Simulation summary

formula  space group  case  method  average nearest-neighbor outward relaxation at the defect site [Å]  largest host-atom relaxation distance [Å]
MgY2Ga2  No. 127  neutral magnesium vacancy (V_Mg), 30-atom supercell  DFT (r2SCAN)  -0.004  0.133
NbNi14Zn  No. 123  neutral zinc antisite on the nickel site (Zn_Ni) (site 3 of 5), 32-atom supercell  DFT (r2SCAN)  0.029  0.039